r2SCAN predicts that a Ga atom (bonded to 4 O; 2.52 Å from the defect) at interstitial H (charge -1; as a hydroxyl; nearest metals Ga at 2.3 Å, Ga at 2.5 Å, Zn at 2.8 Å, In at 2.9 Å and In at 3.0 Å) in InGaZnO$_{4}$ in the amorphous phase (remark: not checked against measurements; a learned potential made the glass; it may ionize in a larger cell; metals trap two of the electrons, and in HSE06 such forms are almost never as stable as charge +1; includes a lasting rearrangement of the glass; without the cell's charged background, about 0.2 eV higher per unit of positive charge; with the core hole its sign may differ) has an initial-state gallium 1s core-electron binding energy minus its mean value in the film without defects of 0.05 eV and an initial-state ΔBE(Ga 1s) vs. the same atom without the defect of 0.42 eV.